crystal, system, theory, remark, O 1s BE shift vs. mean O BE of the defect-free film [eV]
amorphous 1:2:1 indium-gallium-zinc oxide, "O atom (of a hydroxyl; neighbours Ga at 1.89 Å (which has 4 O), In at 2.31 Å (6 O); H at 1.003 Å; 1.0 Å from the defect) at interstitial H (charge -1; as a hydroxyl; nearest metals Ga at 2.3 Å, In at 2.5 Å, Ga at 2.6 Å, In at 2.8 Å and Ga at 2.9 Å)", HSE06 ΔSCF on r2SCAN geometries, "a learned potential made the glass; it may ionize in a larger cell; metals trap two of the electrons, and in HSE06 such forms are almost never as stable as charge +1; includes a lasting rearrangement of the glass; without the cell's charged background, about 0.2 eV higher per unit of positive charge", 1.05